Simulation summary

V_O with added S near the a-SiO<sub>2</sub>/a-InGaZnO<sub>4</sub> interface, 6.4 Å into the a-InGaZnO<sub>4</sub> from interface 1 / HISS (remark: one site in one model; not checked against measurements) / binding energy (positive if bound) relative to a free S atom (charge +1 before and after): 3.15 eV / binding energy (positive if bound) relative to a free S atom (charge 0 before and after): 4.61 eV / binding energy (positive if bound) relative to a free S atom (Fermi level at the CBM of amorphous InGaZnO4): 4.61 eV